compound & symmetry & functional & result \\
\hline
SrSnS2 & P21/m & DFT-LDA & calculated smallest direct gap 0.614 eV \\
Co$_8$Fe$_5$RuNi$_2$ & Fmm2, no. 42 & SevenNet-l3i5 (machine-learned potential) & volume 11.1 Å³/atom \\